Calculated properties

| crystal | symmetry | system | theory | remark | result | lab value |
|---|---|---|---|---|---|---|
| In5Sn2Bi4 | P2/m, no. 10 | neutral tin vacancy defect, 33-atom cell | PBEsol | - | mean outward NN displacement Δr around the defect -0.177 angstrom; maximum atomic displacement in the host lattice 0.403 angstrom | - |
| La2Ni3AgSi4 | P-4m2, no. 115 | neutral antisite silver on the lanthanum sublattice, 30-atom cell | PBEsol | - | electronic DOS in a window of about ±0.4 eV centered on the Fermi energy 0.509 states/eV per atom | - |
| MgCu2SiS4 | Pmn21 | Sr substituting for Mg, 1 in 4 | r2SCAN | - | unit cell dimension a 7.766 angstrom; b 6.349 angstrom; unit-cell edge length c 6.182 angstrom; mean dopant–neighbour distance over the 4 closest atoms 2.852 angstrom; relative change in volume per atom 2.506 % | - |
| TaW2 | P63/mmc | - | PET-OMat-S (machine-learned potential) | - | average volume per atom 17.6 A^3/atom | - |
| Sr2InAg4Ga3 | P-4m2 | - | r2SCAN | - | electronic DOS in a window of about ±0.4 eV centered on the Fermi energy 0.480 states/eV per atom | - |
| SrPt2CuSi2 | - | (10-10)-oriented film, about 11 Å thick (on the ordered crystal's own axes), with Co for the outermost Pt | HSE06 | doubtful | spin polarization near E_F 3.25 % | - |
| ordered Sc1.5In0.5N | P6_3/mmc, no. 194 | substitutional arsenic on the nitrogen site, 1 in 12 | r2SCAN+SOC | - | substitution energy 3.24 eV | - |
| NbIr | P4/mmm, no. 123 | (101) surface plane, 6.9 Å film | HSE06 | doubtful: the cells may differ in a second way, such as a distortion that only some of them made, so their differences needn't come from the stated change | E_vac − E_F 4.39 eV | - |
| davemaoite (CaSiO3) | Pm-3m, no. 221 | substitutional cerium on the calcium site, 1 in 8 | LDA | doubtful: the moment doesn't fit the electron count, so bands are partly filled on this k-mesh | net spin magnetic moment per cell 1.475 μB; largest single-site spin moment (m_max) 1.151 μB | - |
| BaPdAgSb2 | Cmme, no. 67 | substitutional germanium on the antimony site (4-fold site), 1 in 12 | r2SCAN | - | unit cell dimension a 6.750 angstrom; b 6.772 angstrom; unit-cell edge length c 11.13 angstrom; mean dopant–neighbour distance over the 4 closest atoms 2.607 angstrom; relative change in volume per atom -1.168 % | - |
| W4Al3InO16 | P-1, no. 2 | - | EV93 | - | electronic DOS in a window of about ±0.4 eV centered on the Fermi energy 0.446 states/eV per atom | - |
| orthorhombic MgSiN2 | - | substitutional iridium on the magnesium site, 1 in 8 | TASK | - | net spin magnetic moment per cell 0.999 μB; largest single-site spin moment (m_max) 0.676 μB | - |
| Zn3S2Se | Pm, no. 6 | neutral sulfur vacancy defect (site 1 of 4), 24-atom cell | HSE06 | - | theoretical max. energy gap near E_F 2.167 eV; theoretical HOMO-LUMO energy gap ΔE_HL 2.167 eV | - |
| MnPd5S | P4/mmm, no. 123 | substitutional cobalt on the manganese site, 1 in 4 | SevenNet-0 (machine-learned potential) | - | substitution energy 1.10 eV | - |
| ScHf3Al8 | P3m1, no. 156 | neutral hafnium vacancy defect (next to 12 Al, 1 Hf and 3 Sc), 36-atom cell | r2SCAN | - | mean outward NN displacement Δr around the defect 0.013 angstrom; maximum atomic displacement in the host lattice 0.119 angstrom | - |
| scheelite-type LuVO4 | - | substitutional titanium on the vanadium site, 1 in 4 | r2SCAN+D3(BJ)-ATM | - | net spin magnetic moment per cell 1 μB; largest single-site spin moment (m_max) 0.159 μB | - |
| BaSnPbTe3 | C2/m, no. 12 | - | r2SCAN | - | E_f -0.92 eV atom⁻¹ | - |
| FeRh4ZnPb2 | P4/mmm | - | BEEF-vdW | - | electronic DOS in a window of about ±0.4 eV centered on the Fermi energy 0.625 states/eV per atom; spin polarization near E_F -48.49 %; largest single-site spin moment (m_max) 3.087 μB | - |
| Co21Ga2B6 | Fm-3m, no. 225 | substitutional carbon on the boron site, 1 in 6 | r2SCAN+rVV10 | - | substitution energy 1.03 eV | - |
| InGa7Te3Se5 | P3m1 | Cd substituting for Ga (site 3 of 7), 1 in 21 | SG4 | - | theoretical HOMO-LUMO energy gap ΔE_HL 0.000 eV | - |
| MgZn6O7 | Cm, no. 8 | substitutional aluminum on the zinc site (site 3 of 6), 1 in 18 | r2SCAN | - | unit cell dimension a 14.01 angstrom; b 3.222 angstrom; unit-cell edge length c 7.880 angstrom; mean dopant–neighbour distance over the 4 closest atoms 1.791 angstrom; relative change in volume per atom -0.058 % | - |
| ScRuNiSi2 | I-4m2 | - | HSE06 | - | theoretical bandgap 0.00 eV | - |
| Ga7AlAs7Sb | R3m, no. 160 | neutral gallium vacancy defect (site 2 of 7), 48-atom cell | r2SCAN | - | mean outward NN displacement Δr around the defect -0.359 angstrom; maximum atomic displacement in the host lattice 0.415 angstrom | - |
| Ti3Cu2O | P4132 | (001) surface, 8.3 Å film | r2SCAN | - | theoretical bandgap 0.00 eV | - |
| NbAu4Ag | P4/mmm | (110) surface, 4.1 Å film | PBEsol | - | E_vac − E_F 4.80 eV | - |
| FeCo3 | R-3m, no. 166 | (11-20) surface plane, 6.2 Å film | PBEsol | - | γ_surf 2.87 J/m2 | - |
| Na2AgI3 | C2/m, no. 12 | - | HSE06 | - | theoretical bandgap 3.36 eV | - |
| Ag2GaAl4 | R-3m, no. 166 | substitutional lead on the silver site, 1 in 8 | r2SCAN | - | electronic DOS in a window of about ±0.4 eV centered on the Fermi energy 0.304 states/eV per atom | - |
| ZrTaTiWC4 | Cm, no. 8 | - | LDA | doubtful: it includes the strain energy of another functional's geometry | E_f -0.64 eV atom⁻¹ | - |
| Na2CdTiO4 | I-4, no. 82 | (100) surface plane, 10.2 Å film | r2SCAN | - | electron affinity 3.33 eV | - |
| HfN | P6_3/mmc, no. 194 | - | r2SCAN+SOC | - | theoretical bandgap 0.00 eV | HfN (Fm-3m): band gap 0 eV (a metal, no gap) |
| Rb2PdCl3I | Amm2, no. 38 | (110) surface plane, 8.2 Å film | sX-LDA | - | theoretical bandgap 2.30 eV | - |